DFT results

[r2SCAN with HSE06's edges] Zr2Si (I4/mcm), partner: GaN(10-10), face: (1 0 0): Schottky barrier height for electrons φ_Bn at the GaN(10−10) contact, calculated with r2SCAN and HSE06 band-edge positions = 0.72 eV, p-type Schottky barrier height on GaN(10−10) (r2SCAN with HSE06 band edges) = 2.48 eV
[r2SCAN with HSE06's edges] α-Nb2C (Pnma): Schottky barrier height for electrons φ_Bn at the GaN(10−10) contact, calculated with r2SCAN and HSE06 band-edge positions = 1.32 eV, p-type Schottky barrier height on GaN(10−10) (r2SCAN with HSE06 band edges) = 1.88 eV